Calculated properties

At the modified Tersoff (force field) level, hexagonal diamond Si (-0.5% uniaxial strain along [0001]) shows a min. optical phonon freq. at Γ (imag. as negative) of 182.2 1/cm.
At the HSE level, Hf2IrCu [Fm-3m] shows a min. optical phonon freq. at Γ (imag. as negative) of 58.32 1/cm.
At the GGA-PBEsol level, rhombohedral In₄GaP₂Sb₃ [R3m, rhombohedral] (+2.4% biaxial strain in the (0001) plane) shows a min. optical phonon freq. at Γ (imag. as negative) of 27.02 1/cm.
At the HISS level, orthorhombic TiTaWAl [Pmmm, orthorhombic] shows a min. optical phonon freq. at Γ (imag. as negative) of 115.4 1/cm.